PBEsol ΔSCF on r2SCAN+rVV10 geometries gives a Cl atom (bonded to Si of the surface) of reacted ClF3 (split into Cl (on Si) and 3 × F (on Si)) on clean NiSi(010) surface (indexed in Pnma with b as the shortest axis) (adsorbate coverage of 0.89 per nm²) (remark: not checked against measurements; the thin slab distorts; the surface is metastable, as it has a lower form; other products may be lower) a XPS chemical shift of Cl 2p3/2 vs. Cl bonded to 3 F in ClF3(g) (adsorbate-free surface work function added) of -9.43 eV.

r2SCAN+rVV10 predicts that monoclinic P21/c Hf0.5Zr0.5O2 doped with 6.25% Ti on the cation sites (coherent with the (111) plane of the polar phase at -1% biaxial strain, in its own most stable orientation, one SQS supercell (Hf15Zr15Ti2O64)) (remark: not checked against measurements; the monoclinic phase is strongly distorted) has a shortest pseudocubic lattice parameter of 5.040 Å, an intermediate pseudocubic lattice constant of 5.151 Å and a long-axis lattice parameter of the pseudocubic cell of 5.364 Å.